Simulation summary

gaseous tetramethylsilane (SiMe4), Si atom (bonded to 4 C), in the isolated-molecule limit by r2SCAN+rVV10 → Si–C bond length 1.87 angstrom
amorphous SiO₂ surface at a coverage of 4.1 OH per nm², Si atom (in a molecule with no bond to the surface; bonded to C and 3 Cl) of intact adsorbed Si(nPr)Cl3, adsorption density 0.69 nm⁻² by r2SCAN+rVV10 (remark: one small patch, and a learned potential made the glass; the surface is metastable, as it has a lower form) → Si–C bond length 1.84 angstrom, length of the shortest silicon–chlorine bond 2.02 angstrom, longest Si–Cl bond 2.06 angstrom, height relative to the topmost heavy atom of the surface before adsorption 0.7 angstrom
4H-silicon carbide, antisite Si on the C sublattice complexed with a vanadium atom occupying a Si lattice site, 4H, q = +2, Cs symmetry by PBEsol at r2SCAN's lattice → shortest Si–C bond length at the defect 1.772 angstrom